Calculated properties

Formula & Case & Method & Remark & Result \\
\hline
GaN(0001) surface with spectator H adatoms away from the reaction site & reaction InCH3(g) + NH2* → NH(InH(CH3))* (insertion in a surface bond) at a surface Ga atom, H-covered to 0.75 monolayer, next to an H-covered Ga, 1.05 nm² periodic surface cell & r2SCAN+rVV10 & the surface rearranged as it relaxed & length of the newly formed In-N bond in the product 2.03 Å; length of the newly formed In-H bond in the product 2.05 Å \\
bare Ge(001)-(2×1) surface, biaxial strain −3.0% & reaction GeH4(g) → GeH3* + H* (dissociative adsorption) at the two atoms of one dimer (bare Ge and bare Ge), 2.41 nm² simulation cell & r2SCAN+rVV10 & not checked against measurements & adsorption energy prior to reaction, negative for binding -0.37 eV; reaction energy relative to the separated reactants -1.65 eV \\
Ru(C2H5)(CO)2 adsorbed on Ru(10-15) & - & rev-vdW-DF2 & this method missed its lab check & formation energy (reference phases: Ru(s), CH$_4$(g), H$_2$O(g), H$_2$(g)) 2.45 eV \\
atomic H adsorbed on bare Si0.5Ge0.5(100), with buckled dimers (p(2×2)) & coverage 0.82 per nm² & ωB97M-V//r2SCAN+rVV10 & the same calculation in r2SCAN+rVV10 missed its lab check; one random arrangement of the alloy & ΔE$_{ads}$ (negative means binding) -3.16 eV; ΔE$_{ads}$ relative to ½ H$_2$(g) -0.80 eV \\